At the DFT-PBE level, YSc2Al2N5 (space group R3m) shows a formation energy from the elements of -1.45 eV atom⁻¹. According to rev-vdW-DF2, W$_2$SeTe$_3$ (space group Pm) has a formation energy from the elements of -0.17 eV atom⁻¹.